DFT results

At the HSE06 level, In5Y3 (space group Cmcm, no. 63) (r2SCAN structure, axes b < a < c) shows a G/A (ballistic) across (001) of 0.323 ×10¹⁵ S/m², a G/A (ballistic) across (100) of 0.343 ×10¹⁵ S/m², a G/A (ballistic) across (010) of 0.258 ×10¹⁵ S/m², a G/A (ballistic) across (110) of 0.295 ×10¹⁵ S/m², a G/A (ballistic) across (101) of 0.321 ×10¹⁵ S/m² and a G/A (ballistic) across (011) of 0.294 ×10¹⁵ S/m².
According to PBEsol, La3Ni4Si4 (space group Immm) (r2SCAN structure, axes a < b < c) has a G/A (ballistic) across (001) of 0.376 ×10¹⁵ S/m², a G/A (ballistic) across (100) of 0.571 ×10¹⁵ S/m², a G/A (ballistic) across (010) of 0.528 ×10¹⁵ S/m², a G/A (ballistic) across (110) of 0.542 ×10¹⁵ S/m², a G/A (ballistic) across (101) of 0.567 ×10¹⁵ S/m² and a G/A (ballistic) across (011) of 0.528 ×10¹⁵ S/m².
According to LAK, Tl5Y3 (space group Cmcm, no. 63) (r2SCAN structure, axes b < a < c) has a G/A (ballistic) across (111) of 0.315 ×10¹⁵ S/m².
According to HSE06, HfRe2 (space group P63/mmc) (r2SCAN structure) has a G/A (ballistic) across (0001) of 0.623 ×10¹⁵ S/m², a G/A (ballistic) across (10-10) of 0.552 ×10¹⁵ S/m², a G/A (ballistic) across (11-20) of 0.564 ×10¹⁵ S/m² and a G/A (ballistic) across (10-11) of 0.589 ×10¹⁵ S/m².
At the LAK level, NbIr (space group P4/mmm) (r2SCAN structure) (remark: the lattice has imaginary phonons at 295 K in one or more functionals) shows a G/A (ballistic) across (001) of 1.10 ×10¹⁵ S/m², a G/A (ballistic) across (100) of 1.17 ×10¹⁵ S/m², a G/A (ballistic) across (110) of 1.31 ×10¹⁵ S/m², a G/A (ballistic) across (101) of 1.26 ×10¹⁵ S/m² and a G/A (ballistic) across (111) of 1.31 ×10¹⁵ S/m².
According to PBEsol, InCu4Ca (space group F-43m, no. 216) (r2SCAN structure) has a G/A (ballistic) across (001) of 0.610 ×10¹⁵ S/m², a G/A (ballistic) across (110) of 0.661 ×10¹⁵ S/m² and a G/A (ballistic) across (111) of 0.652 ×10¹⁵ S/m².
At the PBEsol level, PbMgCa (space group Pnma, no. 62) (r2SCAN structure, axes b < a < c) (remark: its Fermi surface is small, so slight doping could change this greatly) shows a G/A (ballistic) across (111) of 0.0482 ×10¹⁵ S/m².
According to HSE06, B19 PtMo (remark: not checked against measurements) has a G/A (ballistic) across (111) of 0.773 ×10¹⁵ S/m² and an orientation-averaged ballistic conductance per unit area of 0.677 ×10¹⁵ S/m².
At the HSE06 level, GaMg (space group I41/a, no. 88) (r2SCAN structure) shows a G/A (ballistic) across (001) of 0.366 ×10¹⁵ S/m², a G/A (ballistic) across (100) of 0.494 ×10¹⁵ S/m², a G/A (ballistic) across (110) of 0.492 ×10¹⁵ S/m², a G/A (ballistic) across (101) of 0.387 ×10¹⁵ S/m² and a G/A (ballistic) across (111) of 0.400 ×10¹⁵ S/m².
At the r2SCAN level, Rh5Y (space group P6/mmm, no. 191) (r2SCAN structure) shows a G/A (ballistic) across (0001) of 1.16 ×10¹⁵ S/m², a G/A (ballistic) across (10-10) of 0.870 ×10¹⁵ S/m², a G/A (ballistic) across (11-20) of 0.906 ×10¹⁵ S/m² and a G/A (ballistic) across (10-11) of 1.12 ×10¹⁵ S/m².
At the HSE06 level, Ru2CaGe2 (space group I4/mmm, no. 139) (r2SCAN structure) shows a G/A (ballistic) across (001) of 0.168 ×10¹⁵ S/m², a G/A (ballistic) across (100) of 0.289 ×10¹⁵ S/m², a G/A (ballistic) across (110) of 0.282 ×10¹⁵ S/m², a G/A (ballistic) across (101) of 0.286 ×10¹⁵ S/m² and a G/A (ballistic) across (111) of 0.283 ×10¹⁵ S/m².
According to r2SCAN with spin–orbit coupling, PdNa2H2 (space group I4/mmm, no. 139) (r2SCAN structure) has a G/A (ballistic) across (001) of 0.0246 ×10¹⁵ S/m², a G/A (ballistic) across (100) of 0.112 ×10¹⁵ S/m², a G/A (ballistic) across (110) of 0.117 ×10¹⁵ S/m², a G/A (ballistic) across (101) of 0.107 ×10¹⁵ S/m² and a G/A (ballistic) across (111) of 0.115 ×10¹⁵ S/m².
According to r2SCAN, YAuSn (space group P63mc) (r2SCAN structure) has a G/A (ballistic) across (0001) of 0.0474 ×10¹⁵ S/m², a G/A (ballistic) across (10-10) of 0.0705 ×10¹⁵ S/m², a G/A (ballistic) across (11-20) of 0.0730 ×10¹⁵ S/m² and a G/A (ballistic) across (10-11) of 0.0674 ×10¹⁵ S/m².
At the r2SCAN with spin–orbit coupling level, Co6HfGe6 (space group P6/mmm, no. 191) (r2SCAN structure) shows a G/A (ballistic) across (0001) of 0.711 ×10¹⁵ S/m², a G/A (ballistic) across (10-10) of 0.295 ×10¹⁵ S/m², a G/A (ballistic) across (11-20) of 0.301 ×10¹⁵ S/m² and a G/A (ballistic) across (10-11) of 0.438 ×10¹⁵ S/m².
According to r2SCAN, InLi2 (space group Cmcm, no. 63) (r2SCAN structure, axes c < a < b) has a G/A (ballistic) across (111) of 0.495 ×10¹⁵ S/m².
At the r2SCAN with spin–orbit coupling level, Sn3GaHf5 (space group P63/mcm, no. 193) (r2SCAN structure) shows a G/A (ballistic) across (0001) of 0.438 ×10¹⁵ S/m², a G/A (ballistic) across (10-10) of 0.258 ×10¹⁵ S/m², a G/A (ballistic) across (11-20) of 0.262 ×10¹⁵ S/m² and a G/A (ballistic) across (10-11) of 0.394 ×10¹⁵ S/m².